With r²SCAN, we obtain for IrCaSb (Pnma) a resistivity–mean free path product along the worst axis of 25.3 ×10⁻¹⁶ Ω m².
Calculations on CuPt₈Ni₂ (C2/m) with r²SCAN yield a resistivity–mean free path product along the worst axis of 18.7 ×10⁻¹⁶ Ω m² and a spin polarization P of the electric current of 8 %.
Calculations on CoMn (Imma) with r²SCAN yield a resistivity–mean free path product along the worst axis of 14.2 ×10⁻¹⁶ Ω m² and a spin polarization P of the electric current of 66 %.
With r²SCAN, we obtain for CrW₆V (Cmmm) a resistivity–mean free path product along the worst axis of 9.86 ×10⁻¹⁶ Ω m².
With r2SCAN+rVV10, we obtain for Bi₃Ba₇O₂ (I4/mmm) a resistivity–mean free path product along the worst axis of 127 ×10⁻¹⁶ Ω m².
With r²SCAN, we obtain for Bi₂AuPd₂ (C2/m) a resistivity–mean free path product along the worst axis of 16.8 ×10⁻¹⁶ Ω m².
With r²SCAN, we obtain for PtRh₃La₂Ge₄ (P4̄m2) a resistivity–mean free path product along the worst axis of 64.7 ×10⁻¹⁶ Ω m².
Calculations on Au₄Ba (C2/m) with r²SCAN yield a resistivity–mean free path product along the worst axis of 40.8 ×10⁻¹⁶ Ω m².
With r²SCAN, we obtain for Co₅Sc₁₂Te (Immm) a resistivity–mean free path product along the worst axis of 65.6 ×10⁻¹⁶ Ω m² and a spin polarization P of the electric current of 49 %.
With r²SCAN, we obtain for LaMgRu (Cmce) a resistivity–mean free path product along the worst axis of 39.2 ×10⁻¹⁶ Ω m².
With r²SCAN, we obtain for Ni₄Nb₃As₄ (Pm) a resistivity–mean free path product along the worst axis of 29.0 ×10⁻¹⁶ Ω m².
With r²SCAN, we obtain for Al₄Co₃Ti₈ (P4̄m2) a resistivity–mean free path product along the worst axis of 72.9 ×10⁻¹⁶ Ω m² and a spin polarization P of the electric current of 1 %.
With r²SCAN, we obtain for Ni5Cu2Sb (I4/mmm) a resistivity–mean free path product along the worst axis of 12.7 ×10⁻¹⁶ Ω m².
Calculations on AgMgSr₂ (P4/mmm) with r²SCAN yield a resistivity–mean free path product along the worst axis of 16.1 ×10⁻¹⁶ Ω m².
Calculations on Zn₂RhSc₈ (C2/m) with r²SCAN yield a resistivity–mean free path product along the worst axis of 40.2 ×10⁻¹⁶ Ω m² and a spin polarization P of the electric current of 13 %.
Calculations on Zn₂Cu₂Ni (Cmmm) with r²SCAN yield a resistivity–mean free path product along the worst axis of 10.8 ×10⁻¹⁶ Ω m².
Calculations on SnIn₅Mg₆ (Cmmm) with r²SCAN yield a resistivity–mean free path product along the worst axis of 11.0 ×10⁻¹⁶ Ω m².
With r²SCAN, we obtain for Cr₄Mo₅V (P4/mmm) a resistivity–mean free path product along the worst axis of 11.8 ×10⁻¹⁶ Ω m² and a spin polarization P of the electric current of -31 %.
Calculations on Cu₅RuSc₆ (Cmmm) with r²SCAN yield a resistivity–mean free path product along the worst axis of 12.2 ×10⁻¹⁶ Ω m².
Calculations on Rh5CuIn4 (P4/mmm) with r²SCAN yield a resistivity–mean free path product along the worst axis of 33.6 ×10⁻¹⁶ Ω m².
With r²SCAN, we obtain for CrNi6Rh2 (C2/m) a resistivity–mean free path product along the worst axis of 8.59 ×10⁻¹⁶ Ω m² and a spin polarization P of the electric current of -8 %.
With r²SCAN, we obtain for Y2CoRhAl4 (Amm2) a resistivity–mean free path product along the worst axis of 19.2 ×10⁻¹⁶ Ω m².
Calculations on TaMnSe₄ (P2/m) with r2SCAN+rVV10 yield a resistivity–mean free path product along the worst axis of 126 ×10⁻¹⁶ Ω m² and a spin polarization P of the electric current of 55 %.
With r²SCAN, we obtain for Al₂Zn₃La₃ (Cmcm) a resistivity–mean free path product along the worst axis of 31.5 ×10⁻¹⁶ Ω m².
With r²SCAN, we obtain for Al₄CuLa (Cmcm) a resistivity–mean free path product along the worst axis of 24.9 ×10⁻¹⁶ Ω m².
Calculations on AuCoY₂ (P4/mmm) with r²SCAN yield a resistivity–mean free path product along the worst axis of 37.7 ×10⁻¹⁶ Ω m².
Calculations on Mg₂LaCa (P4/mmm) with r²SCAN yield a resistivity–mean free path product along the worst axis of 23.1 ×10⁻¹⁶ Ω m² and a spin polarization P of the electric current of -10 %.
With r²SCAN, we obtain for AlMnCrC (P3̄m1) a resistivity–mean free path product along the worst axis of 129 ×10⁻¹⁶ Ω m² and a spin polarization P of the electric current of -31 %.
Calculations on ZnRh₂Co (P4/mmm) with r²SCAN yield a resistivity–mean free path product along the worst axis of 14.7 ×10⁻¹⁶ Ω m² and a spin polarization P of the electric current of 40 %.
Calculations on HfTi3As2P2 (P3m1) with r²SCAN yield a resistivity–mean free path product along the worst axis of 42.2 ×10⁻¹⁶ Ω m².
With r²SCAN, we obtain for Ni₈SbP₂ (C2/m) a resistivity–mean free path product along the worst axis of 21.3 ×10⁻¹⁶ Ω m².
Calculations on ThAsSe (P4/nmm) with r²SCAN yield a resistivity–mean free path product along the worst axis of 130 ×10⁻¹⁶ Ω m².